When rhombohedral TiV$_{2}$MoS$_{6}$ [#146] is calculated with PBEsol, the lowest Γ-point phonon frequency excluding acoustic modes (imaginary reported as negative) is 104.4 1/cm.
We ran HSE06 on cubic SrCaAuSb [#216] (uniaxial strain ∥ [100]: +1.5%) and found that its calculated smallest direct gap is 0.654 eV, its E$_{strained}$ − E$_{unstrained}$ is 1.041 meV atom⁻¹ and its axial stress under uniaxial loading (tensile positive) is 0.773 GPa.
When tetragonal Ag$_{2}$CuNbTe$_{4}$ [#111] is calculated with PBEsol, the calculated band gap E$_{g}$ is 0.9 eV.
We ran LAK on cubic ScHfAl$_{4}$ [#216] and found that its average DOS within approximately ±0.2 eV of the Fermi level is 0.294 states/eV per atom.
We ran PET-OMAD-S+D3(BJ) (machine-learned potential) on monoclinic Ag$_{2}$HgSnSe$_{3}$S [#8] and found that its maximum phonon frequency at Γ (simulation cell) is 322.1 1/cm and its ΔH$_{mix}$ relative to Ag$_{2}$HgSnS$_{4}$ (I$\bar{4}$2m) and Ag$_{2}$HgSnSe$_{4}$ (I$\bar{4}$2m) is -0.609 meV atom⁻¹.
We ran HSE06+D3(BJ) on TaMo3Se7Te [P3m1] (at 1.5 GPa) and found that its average DOS within approximately ±0.4 eV of the Fermi level is 0.178 states/eV per atom.
We ran r2SCAN on A15 V$_{3}$Ir (under biaxial strain of +3.6% in the (111) plane) (remark: without LO-TO splitting) and found that its highest optical phonon frequency at Γ is 318 1/cm.
We ran r2SCAN on V3Mo2 [R-3m] (-0.75% uniaxial strain along [0001]) and found that its V/N is 14 Å3/atom.